Calculated properties

Formula & Space group & Case & Theory & Remark & Result \\
\hline
H-ended Ge(111), one H bonded to each top-layer Ge atom & - & reaction Ge-H* + SiMe3(NMe2) → Ge-SiMe3* + HNMe2 (ligand exchange on a hydrogen-ended surface), 1.25 nm² cell & r²SCAN+rVV10 & not checked against measurements & activation energy with respect to the adsorbed reactant 1.07 eV; apparent activation energy (TS relative to the separated reactants) 0.66 eV; reverse barrier from the adsorbed products 1.02 eV; maximum uphill energy along the full pathway through desorption, from any state to any later one 1.07 eV \\
InGaZnO$_{4}$ (amorphous, quench rate = 270 K/ps) & - & O atom (bonded to 2 Ga and 1 Zn at 1.86 to 2.10 Å), defect-free, quenched sample 8 & r²SCAN & such values missed their lab check; a learned potential made the glass; the sign means little, as η is near 1 & electric quadrupole coupling constant C_Q of the O-17 nucleus 2.62 MHz; EFG tensor asymmetry 0.97 \\
bare Mo(110) & - & Si atom (bonded to N and 3 C) of intact adsorbed SiMe3(NMe2), coverage 0.89 per nm² & r²SCAN ΔSCF on r²SCAN+rVV10 geometries & its lab check passed, but had no case like this; at best metastable, as a reacted form is lower; the hole is probably overscreened in this small cell & binding energy E$_{b}$ of the silicon 2p3/2 level with respect to the Fermi energy after calibration to one experimental line 101.46 eV \\
ZnO & P6$_{3}$mc, no. 186 & S replacing O at the I$_{1}$ fault, (0001) plane,, charge 0 & HSE06 on r²SCAN geometries & not checked against measurements & E$_{seg}$ at the site nearest the fault plane, negative for binding -0.061 eV; segregation energy at the lowest-energy site near the fault (negative = bound) -0.052 eV \\
H_i in a-In-Ga-Zn-O (In:Ga:Zn = 2:1:1) & - & 171-atom sample no. 3, Fermi level at the conduction band minimum, against ½H2 & r²SCAN & a learned potential made the glass; the activation energy is too high, to judge by measurements & formation plus migration energy for long-range diffusion, from the lowest-energy site, charge state +1 0.00 eV \\
non-crystalline In–Ga–Zn oxide with [In]:[Ga]:[Zn] = 10:1:1 & - & In atom (bonded to 6 O; 2.92 Å from the defect) at interstitial H (charge -1; as a hydroxyl; nearest metals In at 2.6 Å, In at 2.7 Å, In at 2.7 Å, In at 2.8 Å and In at 2.9 Å) & HSE06 on r²SCAN geometries & such values missed their lab check, which had only other elements; a learned potential made the glass; it may ionize in a larger cell; metals trap two of the electrons, and in HSE06 such forms are almost never as stable as charge +1 & ¹¹⁵In NMR quadrupolar coupling parameter C_Q 299 MHz \\
anatase-type TiO$_{2}$ doped with 1 Ti-site Sc and 1 O-site Cl per 8 formula units & - & lowest arrangement found, stress-free, space group P1, the ideal anatase cell's axes a ≤ b & GGA-PBEsol & the same calculation in PBEsol on the r2SCAN+rVV10 structure missed its lab check; functionals give different space groups & high-frequency dielectric constant along a 6.37; high-frequency dielectric constant along b 6.18; optical dielectric constant along the c axis 6.03 \\
zinc-blende BP & F-43m & Ge on B's site, in the growth that favours it most, with chemical potentials relative to the elements of -0.05 eV for Ge and -0.96 eV for B & r²SCAN with HSE06 band edges & not checked against measurements & E$_{form}$ at the VBM (q = +1) 0.83 eV; formation energy with the Fermi level at midgap 1.81 eV \\
the aqueous reaction H3PO4 + Sn(OH)2(CH3)(OSn(OH)2(CH3)) → Sn(OH)3(CH3) + Sn(OH)2(CH3)(OP(O)(OH)2) & - & undissociated molecules at 1 mol/L in pure water, no explicit solvent & DLPNO-CCSD(T)/CBS//B3LYP-D4 plus ωB97M-V/SMD solvation & checked against only a few measurements & free energy of reaction ΔG$_{r}$ (T = 25 °C) -24.6 kJ mol⁻¹ \\
initial complex formed between Ru(CO)$_{3}$ and SiH$_{2}$Cl$_{2}$ in the gas phase before the oxidative-addition step that yields Ru(SiH$_{2}$Cl)Cl(CO)$_{3}$ & - & singlet & PW6B95-D3(BJ)//ωB97X-D3(BJ) & not checked against measurements & enthalpy relative to the separated reactants at 298 K -66.8 kJ mol⁻¹ \\
cubic Y2O3 & Ia-3 & Si on Y's site, charge +1, on the Y site with 6 O at 2.25 to 2.33 Å & r²SCAN & - & mean Bader charge on 2 Y atoms at 4.0 Å from the defect centre 2.19 e \\
gas-phase reaction SnH2 → SnH + H & - & - & r²SCAN-D4//PBE0-D3(BJ) & spin-orbit coupling is treated only roughly & bond dissociation enthalpy (BDE) at 298 K 247.1 kJ mol⁻¹ \\
reaction Al(dmap)I* → AlI* + dmap* on Al/Ni-terminated NiAl(110) & - & dmap: 1-dimethylamino-2-propoxide & RPBE//rev-vdW-DF2 & - & activation energy (E$_{a}$) relative to the adsorbed reactant state 1.72 eV \\
Co3/Rh(111) & - & lowest flat-lying form & GGA-PBEsol & - & r$_{min}$(Co-Co) within the cluster 2.31 Å; shortest distance to a surface Rh atom 2.40 Å; total Bader charge of the cluster 0.66 e; Σm_Hirshfeld over the cluster atoms (spin only) 6.3 μB; binding energy of the cluster to the surface, relative to the free cluster in the same frozen geometry (positive if bound) 9.00 eV \\
gas-phase dissociative ionization e⁻ + BH2(OiPr) → BH(OiPr)⁺ + H + 2 e⁻ & - & - & PBE0-D3(BJ)//ωB97X-D3(BJ) & not checked against measurements & thermochemical threshold at 0 K 10.35 eV \\
reaction NbH3Cp2* → NbH3(Cp)* + (Cp)* on Si-terminated NbSi2(10-12) & - & - & rev-vdW-DF2 & this method missed its lab check & activation energy (E$_{a}$) relative to the adsorbed reactant state 0.37 eV; transition-state energy relative to the gas-phase reactant -1.13 eV \\